DFT results

According to HISS, CuSn4 in Ccce (uniaxial [010] strain of +1%) has a calculated band gap of 0.00 eV. At the DFT (PBEsol) level, ordered HfTa0.5Nb0.5C2 in I4/mmm shows an elastic constant C33 of 639.9 GPa, an elastic constant C44 of 185.2 GPa, a Poisson's ratio (Hill average) of 0.207, a longitudinal speed of sound in a polycrystal of 6.849 km/s, a transverse speed of sound in a polycrystal of 4.162 km/s and an elastic Debye temperature of 605.9 K. At the r2SCAN meta-GGA level, chalcopyrite magnesium silicon phosphide in I-42d (uniaxial [001] strain of -1.5%) shows a calculated smallest direct gap of 1.528 eV. Experiment gives unstrained MgSiP2 (chalcopyrite, I-42d) a band gap of 2.03 eV. At the r2SCAN meta-GGA level, LaYO2 in R-3m (at 3 GPa) shows a lattice constant a of 3.808 Å, a lattice constant c of 19.39 Å, a density of 5.316 g/cm³, a mean distance to the nearest neighbour of 2.231 Å, a shortest distance from Y to its first shell of neighbours of 2.159 Å and a longest distance from Y to its first shell of neighbours of 2.159 Å.